Computed values

CdS (cadmium monosulfide) (P3m1)
functional: GW (G0W0 from r2SCAN)
calculated bandgap energy: 2.01 eV
experimental value: CdS (wurtzite, zincblende): band gap = 2.42 eV (300 K, direct)

In7Pb5 (Pmm2), +2.25% biaxial strain parallel to (001)
functional: WC
density of states within about 0.4 eV of the Fermi energy: 0.492 states/eV per atom